First-principles data

Task: estimate the PBE+U result for Gd₂Ni₂Cd [P4/mbm].
Answer: cell length a 7.393 Å and c lattice constant 3.775 Å

Q: What does GGA-PBEsol give for CoFe2O4 [Fd-3m] (+1% biaxial strain in the (001) plane)?
A: The electronic DOS in a window of about ±0.4 eV centered on the Fermi energy is 0.813 states/eV per atom, the spin polarization near EF is -91.67 %, the highest spin moment of any atom is 2.201 μ_B, the strain energy is 1.059 meV per atom and the mean in-plane stress σ∥ (positive = tensile) is 1.939 GPa.

Q: What does GGA-PBE give for LaIr3B2 [P6/mmm] (remark: doubtful)?
A: The electronic DOS in a window of about ±0.2 eV centered on the Fermi energy is 0.379 states/eV per atom.

Task: estimate the optB86b-vdW result for MnCoSn [P6₃/mmc].
Answer: magnetic moment per atom 1.13 μB/atom
As measured, it has a saturation moment per atom of 0.7 μB (Ni2In type).

Q: What does LDA give for TiHfO4 [Cmmm] (+1.6% biaxial strain in the (001) plane)?
A: The calculated direct band gap is 2.176 eV.

Q: What does revPBE+D3(BJ) give for ordered AlAs₀.₅Sb₀.₅ [R3m]?
A: The E_f is -0.17 eV/atom.

Q: What does SevenNet-l3i5 (machine-learned potential) give for SrPbZr2O6 [Pmm2] (remark: without LO-TO splitting)?
A: The highest Γ-point phonon frequency is 705 cm-1.

Q: What does PW91 give for LaAuIn [P6̄2m] (remark: doubtful: it includes the strain energy of another functional's geometry)?
A: The E_f is -0.74 eV/atom.

Task: estimate the r²SCAN result for ScInN2 [Imma].
Answer: E_f -1.02 eV/atom

Task: estimate the SevenNet-0 (machine-learned potential) result for ordered W₀.₅Mo₀.₅O₃ [Pmm2] (-1.5% biaxial strain in the (001) plane).
Answer: strain energy 8.741 meV per atom and mean in-plane stress σ∥ (positive = tensile) -6.265 GPa

Task: estimate the GGA-PBE result for ScInAl4N6 [Cm] (-1.5% biaxial strain in the (001) plane).
Answer: cell length a 5.576 Å, b lattice parameter 9.699 Å, c lattice constant 5.212 Å, ρ 4.144 g/cc, mean nearest-neighbour (NN) spacing 1.928 Å and shortest N–neighbor distance in the first coordination shell 1.883 Å

Q: What does PBE+D3(BJ) give for GaS [P6₃mc] (on the lattice of GaSe)?
A: The mean nearest-neighbour (NN) spacing is 2.409 Å and the average S-site bond length (3 nearest neighbors) is 2.409 Å.

Task: estimate the GGA-PBEsol result for CdHgTe2 [P3m1] (+1.5% biaxial strain in the (0001) plane, other dimensions held).
Answer: strain energy 4.134 meV per atom and mean in-plane stress σ∥ (positive = tensile) 1.334 GPa

Q: What does GGA-PBE give for HfSnO4 [Pmn21] (at 20 GPa)?
A: The hole effective mass (harmonic mean over directions) is 2.419 m_0.

Q: What does GGA-PBEsol give for a 2D sheet of MoO₃ (-0.75% biaxial strain in its plane)?
A: The hole effective mass (harmonic mean over directions) is 1.169 m_0 and the strain energy is 1.543 meV per atom.

Task: estimate the PBE+D3(BJ) result for TlGaSeTe [R3m] (remark: doubtful: so small a gap may close between the k-points).
Answer: calculated band gap Eg 0.04 eV

Task: estimate the GGA-PBE result for HfZrTiN₃ [Imm2] (-1.6% biaxial strain in the (001) plane).
Answer: cell volume per atom 11.0 Å³ per atom

Q: What does PET-MAD-S 1.6 (machine-learned potential) give for Ga2AlBP4 [Pm] (-4.5% biaxial strain in the (001) plane)?
A: The cell volume per atom is 16.9 Å³ per atom.

Q: What does GGA-PBEsol give for Ti₂Ru₄RhAl₃ [P4mm] (-1.5% biaxial strain in the (110) plane)?
A: The out-of-plane strain ε⊥ for the (110) orientation is 1.111 %.

Task: estimate the PBE+D3(BJ) result for ordered AlSe₀.₅S₀.₅ [P3̄m1].
Answer: low-frequency dielectric constant 8.3

Q: What does GGA-PBEsol give for simple cubic BaBiO₃ (started as Pm-3m)?
A: The electronic DOS in a window of about ±0.2 eV centered on the Fermi energy is 0.162 states/eV per atom and the energy difference ΔE with respect to the Fm3̄m phase is 0.54 meV per atom.

Task: estimate the PBE+U result for Li3IrMn2O6 [C2/m].
Answer: cell length a 5.380 Å, b lattice parameter 8.936 Å, c lattice constant 5.274 Å and β angle of the conventional unit cell 111.9 deg

Task: estimate the GGA-PBEsol result for AlBN₂ [Cm] (+4.5% uniaxial strain along [010]).
Answer: strain energy 33.46 meV per atom and applied uniaxial stress (σ > 0 for tension) 26.43 GPa

Task: estimate the PET-OMat-S (machine-learned potential) result for BiGaAl₂Sb₄ [P4̄m2].
Answer: E_f 0.00 eV/atom